Simulation summary

According to r2SCAN, Ba2Mg6Al (C2/m, monoclinic) has an occupation n_5p per Ba atom of 6.0, a centre of gravity of the occupied Ba 5p states with respect to the Fermi energy of -14.03 eV, an occupation n_3p per Al atom of 3.6 and a centre of gravity of the occupied Al 3p states with respect to the Fermi energy of -1.42 eV.

According to r2SCAN, CaYCuAg (F-43m) has an enthalpy of formation of -0.17 eV atom⁻¹.

According to r2SCAN, Sc3MgAg2 (P4/mmm, tetragonal) has a spectral width of the hyperbolic regime of 0.00 eV and a mean imaginary dielectric constant ε₂ due to interband transitions at wavelengths of 800 to 2500 nm of 20.

At the r2SCAN level, Sr2Rh3Sn (R-3m, rhombohedral) shows a reflectivity at 450 nm of 52 %, a reflectivity at 550 nm of 59 %, a reflectivity at 633 nm of 60 % and a reflectivity at 650 nm of 59 %.

According to r2SCAN shifted to the HSE06 gap, ordered Hg0.5Zn0.5S2C2N2 (I-4, tetragonal) has a refractive index n (λ → ∞) of 1.95, a high-frequency relative permittivity of 3.79, a n at 589 nm of 2.02, a birefringence in the long-wavelength limit of 0.179, an optical birefringence at 589 nm of 0.217 and an Abbe number (ν_d) of 17.

According to r2SCAN, HfRhPdGa (I-4m2) has a NN Hf–Pd separation of 2.77 Å, a NN Hf–Rh separation of 2.77 Å and a NN Rh–Ga separation of 2.77 Å.

According to HSE06, Li3AlGeO5 (Pna21) has a calculated electronic band gap of 6.05 eV.

According to r2SCAN, La7PN5 (Cmcm) (remark: metallic, and in good metals electrons carry most of the heat) has a B/G of 2.01, a speed of longitudinal sound waves of 4.96 km/s, a transverse elastic wave velocity v_t of 2.71 km/s, a Debye velocity of 3.02 km/s, a Θ_D of 328 K and a lower limit of lattice thermal conductivity of 0.77 W/mK.

According to r2SCAN, NaYRuH6 (F-43m, cubic) has an elastic tensor component C11 of 139 GPa, an elastic tensor component C12 of 37.3 GPa and an elastic tensor component C44 of 47.0 GPa.

At the r2SCAN level, YNiBN (P4/nmm) shows an EFG V_zz (N) of -1.03 ×10²¹ V/m², an asymmetry parameter η of the N EFG tensor of 0.00, a N NQCC (absolute value) of 0.510 MHz and a highest pure quadrupole resonance frequency of nitrogen of 0.383 MHz.

According to r2SCAN, CuPd3O6 (R3, rhombohedral) has a site-projected magnetic moment of Cu of -0.35 Bohr magnetons.

According to r2SCAN, Zr3TaCo8 (R3m, rhombohedral) has a magnetisation μ_0M of 0.65 T and a spin polarisation P(E_F) of 39 %.

According to r2SCAN, La2Rh4Ga3Sn (P-4m2, tetragonal) has a density of states at the Fermi energy of 0.52 per eV per atom.

According to r2SCAN + SOC, MgScInI6 (P312, trigonal) has a bandgap (r2SCAN, SOC included) of 1.63 eV.

At the r2SCAN level, PrTi2Al20 (Fd-3m, cubic) shows an enthalpy of formation of -0.24 eV atom⁻¹.

At the r2SCAN level, SrAuGa2Ge (Imm2) shows a ⟨V_Bader⟩(Sr) of 19.1 Å^3, a ⟨V_Bader⟩(Au) of 27.3 Å^3, a ⟨V_Bader⟩(Ga) of 19.4 Å^3 and a ⟨V_Bader⟩(Ge) of 21.8 Å^3.

According to r2SCAN, Co2PdPt6 (C2/m, monoclinic) has a density of states at the Fermi energy of 0.90 per eV per atom.

According to r2SCAN, Ti4MnRu3 (P4/mmm, tetragonal) has a real part ε_1 of the complex permittivity for 633 nm light of 14 and an imaginary part of the dielectric function at 633 nm of 31.

At the r2SCAN+rVV10 level, the 119Sn Mössbauer spectrum of Tl2SnTeSe (P21/m, monoclinic) shows a δ(Sn) relative to CaSnO3 or SnO2 of 2.84 mm/s, a Mössbauer quadrupole splitting of tin of 0.80 mm/s, an EFG V_zz (Sn) of -9.62 ×10²¹ V/m² and an asymmetry parameter η of the Sn EFG tensor of 0.13.

According to r2SCAN+rVV10, Hg4SeS3 (Pmn21) has a Bader partial charge averaged over Hg sites of 0.56 e, a Bader partial charge averaged over Se sites of -0.45 e and a Bader partial charge averaged over S sites of -0.59 e.

At the r2SCAN level, quaternary Heusler MnCoNiSn (F-43m, cubic) shows a site-projected magnetic moment of Mn of 3.79 Bohr magnetons, a site-projected magnetic moment of Co of 1.59 Bohr magnetons and a site-projected magnetic moment of Ni of 0.65 Bohr magnetons.

According to HSE06, AlRuO4 (P21/c, monoclinic) has a calculated electronic band gap of 1.76 eV.

According to HSE06, ThSiTe (I4/mmm, tetragonal) has a calculated band-gap energy (incl. SOC) of 0.00 eV.

According to HSE06, Gd2H2ICl3 (P3m1, trigonal) has a calculated minimum vertical gap between the valence and conduction bands of 4.06 eV and a calculated band-gap energy (incl. SOC) of 3.60 eV.

At the r2SCAN shifted to the HSE06 gap level, Ca2AgBiS4 (Fmm2, orthorhombic) shows a calculated onset energy in excess of the band gap E_g of 0.13 eV, a photon energy hν at the 10 per micron onset of direct absorption of 2.10 eV, a direct-transition absorption coefficient α(589 nm) of 10 per μm and a maximum theoretical PV efficiency for a 0.5-micrometer-thick absorber (direct absorption only) of 28.9 %.

At the r2SCAN+rVV10 shifted to the HSE06 gap level, C12H8F3N3O (P-1, triclinic) shows a refractive index n (λ → ∞) of 1.79, a high-frequency relative permittivity of 3.21, a n at 589 nm of 1.86, a birefringence in the long-wavelength limit of 0.485, an optical birefringence at 589 nm of 0.577 and an Abbe number (ν_d) of 14.

At the r2SCAN+rVV10 level, CaCl2·4H2O (P-1) shows a conduction-band effective mass 5° off the ac-plane normal of 0.42 m0, an electron effective mass at 3° from the a axis of 0.45 m0 and an effective mass m_n* for electrons 6° away from the c axis of 0.47 m0.

At the r2SCAN level, Zr6RuRh (I4/mmm, tetragonal) shows an elastic tensor component C11 of 186 GPa, an elastic tensor component C12 of 110 GPa, an elastic tensor component C13 of 88.3 GPa, an elastic tensor component C33 of 161 GPa, an elastic tensor component C44 of 60.2 GPa and an elastic tensor component C66 of 49.0 GPa.

At the r2SCAN level, triiron tetraselenide (C2/m, monoclinic) shows an interband imaginary permittivity ε″ at 3 eV of 7.5 and an interband imaginary permittivity ε″ at 5 eV of 4.8.

According to r2SCAN, Mg8In2Ga (Immm, orthorhombic) has a ρλ figure of merit along the worst transport axis of 17.6 ×10⁻¹⁶ Ω m².

At the r2SCAN level, WRu3 (Pm-3m, cubic) shows a NN W–Ru separation of 2.71 Å.

At the r2SCAN level, YZr2Si2 (P4/mbm, tetragonal) shows a bare conduction-electron plasma energy E_p of 3.00 eV, a lowest principal unscreened plasma frequency of 2.90 eV, a lowest plasmon excitation energy of 16.38 eV, a percentage of solar radiation absorbed by an opaque slab of 48 %, a luminous transmittance T_lum for a 10 nm thin film of 27 % and a spectral width of the hyperbolic regime of 0.00 eV.